Crystal & Symmetry & Method & Result & measured \\
\hline
CaMn$_{2}$Co$_{5}$ & R-3m & r2SCAN & volumetric mass density 6.11 g cm⁻³; E$_{hull}$ (compound itself excluded from the hull) 156 meV/atom; atomization energy per atom 3.98 eV/atom; electronic density of states at the Fermi level N(E$_{F}$) 0.49 per eV per atom & - \\
Li$_{3}$BP$_{2}$O$_{8}$ & P-1 & r2SCAN & volumetric mass density 2.64 g cm⁻³; E$_{hull}$ (compound itself excluded from the hull) 12 meV/atom; atomization energy per atom 5.42 eV/atom & density 2.637 g/cm³ (triclinic, X-ray density) \\
BaWCu$_{2}$ & Pmmn & r2SCAN & volumetric mass density 7.98 g cm⁻³; E$_{hull}$ (compound itself excluded from the hull) 91 meV/atom; atomization energy per atom 4.38 eV/atom; electronic density of states at the Fermi level N(E$_{F}$) 0.47 per eV per atom & - \\
Mo$_{3}$O$_{8}$ & P2/c & r²SCAN+U & volumetric mass density 3.48 g cm⁻³; E$_{hull}$ (compound itself excluded from the hull) 47 meV/atom & - \\
Mn$_{2}$Fe$_{2}$O$_{7}$ & Fd-3m & r2SCAN & volumetric mass density 5.29 g cm⁻³; E$_{hull}$ (compound itself excluded from the hull) 125 meV/atom; atomization energy per atom 4.98 eV/atom & - \\
Ru$_{5}$B$_{2}$ & P6$_{3}$/mmc & r2SCAN & volumetric mass density 10.80 g cm⁻³; E$_{hull}$ (compound itself excluded from the hull) 54 meV/atom; atomization energy per atom 6.42 eV/atom; electronic density of states at the Fermi level N(E$_{F}$) 0.50 per eV per atom & - \\
LiZn$_{2}$ScS$_{4}$ & P-3m1 & r²SCAN+rVV10 & volumetric mass density 3.44 g cm⁻³; E$_{hull}$ (compound itself excluded from the hull) 52 meV/atom; atomization energy per atom 4.14 eV/atom & - \\
Zn$_{2}$In$_{2}$S$_{5}$ & P3m1 & r²SCAN+rVV10 & volumetric mass density 4.41 g cm⁻³; atomization energy per atom 3.45 eV/atom & - \\
Sn$_{2}$RuSe$_{6}$ & C2/m & r²SCAN+rVV10 & volumetric mass density 6.45 g cm⁻³; E$_{hull}$ (compound itself excluded from the hull) 43 meV/atom; atomization energy per atom 3.75 eV/atom & - \\
Fe$_{2}$PdS$_{4}$ & Fd-3m & r²SCAN+rVV10 & volumetric mass density 5.14 g cm⁻³; atomization energy per atom 4.21 eV/atom; electronic density of states at the Fermi level N(E$_{F}$) 0.46 per eV per atom & - \\
LiCuO2 & C2/m & r²SCAN+U+rVV10 & volumetric mass density 4.68 g cm⁻³; E$_{hull}$ (compound itself excluded from the hull) 21 meV/atom & - \\
NaCoTaO$_{4}$ & C2/m & r²SCAN+U & volumetric mass density 6.51 g cm⁻³; E$_{hull}$ (compound itself excluded from the hull) 185 meV/atom & - \\
SrMgFe$_{2}$ & Cmmm & r2SCAN & volumetric mass density 3.92 g cm⁻³; E$_{hull}$ (compound itself excluded from the hull) 138 meV/atom; atomization energy per atom 3.11 eV/atom; electronic density of states at the Fermi level N(E$_{F}$) 0.75 per eV per atom & - \\
InMoO$_{3}$ & P2$_{1}$/c & r2SCAN & volumetric mass density 6.28 g cm⁻³; E$_{hull}$ (compound itself excluded from the hull) 49 meV/atom; atomization energy per atom 5.15 eV/atom; electronic density of states at the Fermi level N(E$_{F}$) 0.10 per eV per atom & - \\
Nb$_{2}$HgZn$_{2}$Al$_{2}$Si$_{2}$ & Cmcm & r2SCAN & volumetric mass density 7.06 g cm⁻³; E$_{hull}$ (compound itself excluded from the hull) 73 meV/atom; atomization energy per atom 3.93 eV/atom; electronic density of states at the Fermi level N(E$_{F}$) 0.24 per eV per atom & - \\
KNaTiF$_{6}$ & P2$_{1}$/c & r2SCAN & volumetric mass density 2.75 g cm⁻³; E$_{hull}$ (compound itself excluded from the hull) 11 meV/atom; atomization energy per atom 4.81 eV/atom & - \\
AlPO4 & P21 & r2SCAN & volumetric mass density 2.47 g cm⁻³; E$_{hull}$ (compound itself excluded from the hull) 245 meV/atom; atomization energy per atom 5.67 eV/atom & AlPO4 (berlinite, P3121): density 2.618 g/cm³ (calculated from X-ray cell) \\
YOsO$_{4}$ & P2/c & r2SCAN & volumetric mass density 7.70 g cm⁻³; E$_{hull}$ (compound itself excluded from the hull) 56 meV/atom; atomization energy per atom 6.21 eV/atom & - \\
Sc2IrO5 & P2/m & r2SCAN & volumetric mass density 6.56 g cm⁻³; E$_{hull}$ (compound itself excluded from the hull) 83 meV/atom; atomization energy per atom 6.36 eV/atom; electronic density of states at the Fermi level N(E$_{F}$) 0.16 per eV per atom & - \\
Ti2Ga2N & P63/mmc & r2SCAN & volumetric mass density 5.86 g cm⁻³; E$_{hull}$ (compound itself excluded from the hull) 53 meV/atom; atomization energy per atom 5.00 eV/atom; electronic density of states at the Fermi level N(E$_{F}$) 0.53 per eV per atom & - \\
LaAl$_{4}$ & I4/mmm & r2SCAN & volumetric mass density 3.86 g cm⁻³; E$_{hull}$ (compound itself excluded from the hull) 5 meV/atom; atomization energy per atom 4.04 eV/atom; electronic density of states at the Fermi level N(E$_{F}$) 0.50 per eV per atom & density 4.08 g/cm³ (tetragonal, X-ray density) \\
MgSiO$_{3}$ (magnesium metasilicate) & Pnma & r2SCAN & volumetric mass density 3.89 g cm⁻³; E$_{hull}$ (compound itself excluded from the hull) 266 meV/atom; atomization energy per atom 5.78 eV/atom & density 4.108 g/cm³ (orthorhombic perovskite) \\
CaGe$_{2}$ (calcium digermanide) & P-3m1 & r2SCAN & volumetric mass density 4.46 g cm⁻³; atomization energy per atom 3.82 eV/atom; electronic density of states at the Fermi level N(E$_{F}$) 0.109 per eV per atom & - \\
NaCr$_{4}$N$_{4}$ & I4/m & r2SCAN & volumetric mass density 5.08 g cm⁻³; E$_{hull}$ (compound itself excluded from the hull) 194 meV/atom; atomization energy per atom 4.37 eV/atom; electronic density of states at the Fermi level N(E$_{F}$) 0.53 per eV per atom & - \\